[DFT-r2SCAN] amorphous In-Zn mixed oxide with a molar In-to-Zn ratio of 5:1, O atom (bonded to 3 In and 1 Zn; 2.11 Å from the defect) at interstitial H (charge +1; as a hydroxyl; nearest metals Zn at 2.3 Å, Zn at 2.3 Å, In at 2.5 Å, In at 2.6 Å and In at 2.7 Å) (remark: such values missed their lab check; a learned potential made the glass): quadrupole coupling C_Q of ¹⁷O = 1.95 MHz, field-gradient asymmetry η = 0.78
[r2SCAN with semicore states] amorphous In-Ga mixed oxide with a molar In-to-Ga ratio of 3:1, O atom (bonded to 2 In and 1 Ga at 1.85 to 2.22 Å), defect-free, quenched sample 5 (remark: such values missed their lab check; a learned potential made the glass): quadrupole coupling C_Q of ¹⁷O = 5.64 MHz
[HSE06 on r2SCAN geometries] amorphous In-Zn oxide (In:Zn = 1:3), O atom (bonded to 2 In and 1 Zn; to 3 In and 1 Zn without the defect; 2.62 Å from the defect) at an O vacancy holding one H (charge -1; as H on metal; the missing O was bonded to 3 In and 1 Zn; nearest metals Zn at 1.8 Å, In at 1.9 Å, Zn at 2.0 Å, In at 2.8 Å and In at 3.7 Å) (remark: such values missed their lab check; a learned potential made the glass; it may ionize in a larger cell; metals trap two of the electrons, and in HSE06 such forms are almost never as stable as charge +1; includes a lasting rearrangement of the glass): quadrupole coupling C_Q of ¹⁷O = 4.01 MHz
[LAK on r2SCAN geometries] amorphous In-Ga mixed oxide with a molar In-to-Ga ratio of 1:2, O atom (bonded to 1 In and 2 Ga; 2.62 Å from the defect) at an O vacancy (charge 0; the missing O was bonded to 3 Ga; nearest metals Ga at 1.6 Å, Ga at 2.0 Å, Ga at 2.1 Å, In at 3.3 Å and Ga at 3.4 Å) (remark: such values missed their lab check; a learned potential made the glass; includes a lasting rearrangement of the glass): quadrupole coupling C_Q of ¹⁷O = 3.23 MHz
[HSE06 on r2SCAN geometries] a-InGaZnO4 at a low density of 5.24 g/cm³, O atom (bonded to 2 In and 1 Ga; to 3 In and 1 Ga without the defect; 2.87 Å from the defect) at an O vacancy with one H 3.9 Å away (charge -1; as H on metal; the missing O was bonded to 2 In and 1 Ga; the metals nearest to the vacant site are In at 1.6 Å, In at 2.0 Å, In at 2.9 Å, In at 3.5 Å and Ga at 3.5 Å) (remark: such values missed their lab check; a learned potential made the glass; metals trap two of the electrons, and in HSE06 such forms are almost never as stable as charge +1): quadrupole coupling C_Q of ¹⁷O = 4.69 MHz
[HSE06 on r2SCAN geometries] amorphous Ga2O3 (a-Ga2O3), O atom (bonded to 3 Ga; 3.42 Å from the defect) at an O vacancy holding two H (charge +2; as one H on metal and a hydroxyl; the missing O was bonded to 3 Ga; nearest metals Ga at 1.9 Å, Ga at 2.3 Å, Ga at 2.5 Å, Ga at 2.7 Å and Ga at 2.9 Å) (remark: such values missed their lab check; a learned potential made the glass): quadrupole coupling C_Q of ¹⁷O = 6.61 MHz
[DFT-r2SCAN] amorphous Ga-Zn mixed oxide with a molar Ga-to-Zn ratio of 1:2, O atom (bonded to 3 Ga; 2.76 Å from the defect) at interstitial H (charge +1; as a hydroxyl; nearest metals Ga at 2.4 Å, Zn at 2.5 Å, Zn at 2.6 Å, Zn at 2.8 Å and Ga at 2.9 Å) (remark: such values missed their lab check; a learned potential made the glass; includes a lasting rearrangement of the glass): quadrupole coupling C_Q of ¹⁷O = 5.60 MHz, field-gradient asymmetry η = 0.20
[HSE06 on r2SCAN geometries] amorphous In-Ga-Zn oxide (In:Ga:Zn = 1:4:1), O atom (bonded to 2 Ga and 1 Zn; 2.84 Å from the defect) at an O vacancy (charge 0; the missing O was bonded to 3 Ga; nearest metals Ga at 1.5 Å, Ga at 1.7 Å, Ga at 2.5 Å, Ga at 3.3 Å and Ga at 3.5 Å) (remark: such values missed their lab check; a learned potential made the glass): quadrupole coupling C_Q of ¹⁷O = 4.49 MHz
[DFT-r2SCAN] a-InGaZnO (In:Ga:Zn = 2:1:3), O atom (of a hydroxyl; neighbours In at 2.16 Å (which has 6 O), Zn at 2.21 Å (5 O), In at 2.27 Å (6 O); H at 0.993 Å; 0.99 Å from the defect) at interstitial H (charge -1; as a hydroxyl; nearest metals Zn at 2.4 Å, Ga at 2.4 Å, In at 2.6 Å, In at 2.8 Å and Zn at 3.0 Å) (remark: such values missed their lab check; a learned potential made the glass; metals trap two of the electrons, and in HSE06 such forms are almost never as stable as charge +1; the sign means little, as η is near 1): quadrupole coupling C_Q of ¹⁷O = -4.57 MHz, field-gradient asymmetry η = 0.85
[LAK on r2SCAN geometries] amorphous Ga-Zn oxide (Ga:Zn = 5:1), O atom (bonded to 2 Ga and 1 Zn; 2.98 Å from the defect) at an O vacancy holding two H (charge 0; as two H on metals; the missing O was bonded to 3 Ga; nearest metals Ga at 1.8 Å, Ga at 2.1 Å, Ga at 2.2 Å, Ga at 3.1 Å and Zn at 3.4 Å) (remark: such values missed their lab check; a learned potential made the glass; the sign means little, as η is near 1): quadrupole coupling C_Q of ¹⁷O = 4.64 MHz
[LAK on r2SCAN geometries] a-InGaZnO (In:Ga:Zn = 3:1:1), O atom (bonded to 3 In and 1 Zn; 3.27 Å from the defect) at interstitial H (charge -1; as a hydroxyl; nearest metals In at 2.6 Å, Zn at 2.8 Å, In at 2.8 Å, In at 2.9 Å and In at 3.0 Å) (remark: such values missed their lab check; a learned potential made the glass; it may ionize in a larger cell; metals trap two of the electrons, and in HSE06 such forms are almost never as stable as charge +1; includes a lasting rearrangement of the glass): quadrupole coupling C_Q of ¹⁷O = -2.10 MHz
[HSE06 on r2SCAN geometries] amorphous In-Zn mixed oxide with a molar In-to-Zn ratio of 2:1, O atom (bonded to 3 In; 2.74 Å from the defect) at interstitial H (charge -1; as H on metal; nearest metals Zn at 1.6 Å, Zn at 1.8 Å, Zn at 2.9 Å, In at 2.9 Å and In at 3.1 Å) (remark: such values missed their lab check; a learned potential made the glass; usually not the lowest form at this charge): quadrupole coupling C_Q of ¹⁷O = -2.93 MHz
[LAK on r2SCAN geometries] amorphous In-Ga mixed oxide with a molar In-to-Ga ratio of 1:5, O atom (neighbours Ga at 1.83 Å (which has 4 O), Ga at 1.92 Å (3 O), In at 2.14 Å (6 O); 3.02 Å from the defect) at an O vacancy holding one H (charge -1; as H on metal; the missing O was bonded to 1 In and 2 Ga; nearest metals Ga at 1.3 Å, Ga at 1.8 Å, In at 2.4 Å, Ga at 3.1 Å and Ga at 3.6 Å) (remark: such values missed their lab check; a learned potential made the glass; the structure isn't a minimum in HSE06; it may ionize in a larger cell; metals trap two of the electrons, and in HSE06 such forms are almost never as stable as charge +1): quadrupole coupling C_Q of ¹⁷O = 3.42 MHz, field-gradient asymmetry η = 0.84
[HSE06 on r2SCAN geometries] amorphous In-Ga mixed oxide with a molar In-to-Ga ratio of 2:1, O atom (bonded to 4 In; 2.65 Å from the defect) at interstitial H (charge -1; as H on metal; nearest metals In at 1.8 Å, In at 1.9 Å, In at 2.9 Å, In at 3.0 Å and Ga at 3.7 Å) (remark: such values missed their lab check; a learned potential made the glass; usually not the lowest form at this charge): quadrupole coupling C_Q of ¹⁷O = -2.16 MHz
[DFT-r2SCAN] amorphous In-Ga mixed oxide with a molar In-to-Ga ratio of 1:1, O atom (bonded to 2 In and 1 Ga; 3.10 Å from the defect) at an O vacancy (charge +2; the missing O was bonded to 3 Ga; nearest metals Ga at 2.0 Å, Ga at 2.2 Å, Ga at 2.3 Å, Ga at 3.2 Å and In at 3.5 Å) (remark: such values missed their lab check; a learned potential made the glass): quadrupole coupling C_Q of ¹⁷O = 6.45 MHz, field-gradient asymmetry η = 0.31
[LAK on r2SCAN geometries] amorphous Ga-Zn mixed oxide with a molar Ga-to-Zn ratio of 2:1, O atom (bonded to 3 Ga at 1.83 to 1.95 Å), defect-free, quenched sample 6 (remark: such values missed their lab check; a learned potential made the glass): quadrupole coupling C_Q of ¹⁷O = 5.40 MHz